{"formula": "Rh2CaGe2", "sg": "I4/mmm, No. 139", "xc": "r2SCAN+rVV10", "average volume per atom [A^3/atom]": 17.7}
{"formula": "NbCrSi", "sg": "P-62m", "case": "(10-10) surface, 5.7 Å film", "xc": "HSEsol", "net spin moment [Bohr magnetons per atom]": 0.54}
{"formula": "PdAuAgIn", "sg": "I-4m2", "case": "Cd substituting for Pd, 20% Cd", "xc": "DFT (PBEsol)", "unit cell dimension a [Å]": 4.224, "cell length c [Å]": 7.760, "mean dopant-site bond length (CN = 12) [Å]": 2.949, "relative change in volume per atom [%]": 2.240}
{"formula": "In2CdCu2Se5", "sg": "Cm, No. 8", "xc": "DFT (r2SCAN)", "minimum interatomic distance [Å]": 2.408}
{"formula": "AuCu2Zn", "sg": "Pmm2", "xc": "DFT (PBEsol)", "transverse elastic wave velocity in the polycrystal [km/s]": 1.750, "Debye temperature derived from elastic moduli [K]": 248.4}
{"formula": "Zr2HfN3", "sg": "P-6m2, No. 187", "xc": "HSEsol", "electronic density of states near the Fermi level (within about 0.4 eV) [states/eV per atom]": 0.191}
{"formula": "Cu8AuAgCa4As6", "sg": "I-42m, No. 121", "xc": "DFT (PBEsol)", "average volume per atom [A^3/atom]": 17.3}
{"formula": "IrMgBa2O6", "sg": "Fm-3m, No. 225", "case": "strontium replacing magnesium, 1 out of 4", "xc": "DFT (PBEsol)", "remark": "not the ground state; doubtful", "electronic density of states near the Fermi level (within about 0.4 eV) [states/eV per atom]": 0.635, "highest spin moment of any atom [μB]": 0.000, "spin polarization near the Fermi level [%]": 8.51}